| Crystal | Space group | System | Functional | Remark | Vacuum work function [eV] |
|---|---|---|---|---|---|
| LaZr2Ga2 | I4/mmm | (100) surface, 6.4 Å film | HSE06 | - | 3.28 |
| Pd4Ge | Cmmm | (100) surface, 4.0 Å film | GGA-PBEsol | - | 4.95 |
| Co3FePd2 | P-3m1 | (10-10) surface, film thickness 6.8 Å | r²SCAN+rVV10 | - | 4.73 |
| CoNi2Pd | P-6m2 | (11-20) surface, film thickness 5.1 Å | HSE06 | doubtful: the run may have ended in a false, metastable or unconverged electronic or spin state | 4.40 |
| MnNi2S6 | C2/m | two-dimensional (2D) nanosheet, 2-layer | LDA | - | 5.89 |
| MgSc5Se6 | C2/m | (010) surface, film thickness 17.2 Å | GAM | - | 3.04 |
| MgGa2SiAs4 | I-42m | (100) surface, 14.4 Å film | vdW-DF3-opt2 | - | 4.43 |
| Ti2NiAl | I4/mmm | (100) surface, 6.2 Å film | HSE06 | - | 4.11 |